Computed values

| formula | space group | case | theory | remark | result |
|---|---|---|---|---|---|
| Nd2Cu3O6 | C2/m | - | r2SCAN+U | - | average volume per atom 12.5 Å³/atom |
| CoPdZn$_{2}$ | Fm$\bar{3}$m, no. 225 | - | DFT-r2SCAN | - | magnetic moment per atom 0.00 Bohr magnetons per atom |
| beta-KrF$_{2}$ | P4$_{2}$/mnm, no. 136 | - | DFT-r2SCAN | - | average volume per atom 20.3 Å³/atom |
| BPTeSe$_{3}$ | P1, no. 1 | - | r2SCAN+rVV10 | - | theoretical density 4.06 g cm⁻³; ΔE vs. competing phases 187 meV/atom; E$_{coh}$ 3.39 eV atom⁻¹ |
| La$_{5}$V$_{12}$Al$_{14}$ | P$\bar{4}$m2, no. 115 | - | DFT-r2SCAN | - | average volume per atom 18.9 Å³/atom |
| LiCoF4 | I41md | - | r2SCAN+U | - | theoretical density 3.74 g cm⁻³; ΔE vs. competing phases 22 meV/atom |
| TiVAl$_{4}$ | I4$_{1}$md, no. 109 | - | DFT-r2SCAN | the magnetic order is undecided | magnetic moment per atom 0.00 Bohr magnetons per atom |
| PtSnS2 | Pc | - | r2SCAN+rVV10 | - | E$_{f}$ -0.39 eV atom⁻¹ |
| Sr$_{2}$Ca$_{2}$Ru$_{5}$Os$_{3}$As$_{8}$ | P2, no. 3 | - | DFT-r2SCAN | - | E$_{f}$ -0.61 eV atom⁻¹ |
| spinel MgSc$_{2}$Se$_{4}$ | Fd$\bar{3}$m, no. 227 | (311) surface | r2SCAN+rVV10 | - | γ$_{surf}$ 0.80 J m-2 |
| V$_{4}$PoTe$_{3}$ | Pmm2, no. 25 | - | r2SCAN+rVV10 | - | theoretical density 7.09 g cm⁻³; ΔE vs. competing phases 3 meV/atom; E$_{coh}$ 4.24 eV atom⁻¹ |
| YFeSiO$_{5}$ | C2/c, no. 15 | - | DFT-r2SCAN | - | E$_{f}$ -2.89 eV atom⁻¹ |